NOF3 [P6_3mc] by BSE on r²SCAN -> linear dichroism of the F K edge 3.22 Mb, depth of the F K edge's first peak under the conduction band by the Bethe-Salpeter equation 7.5 eV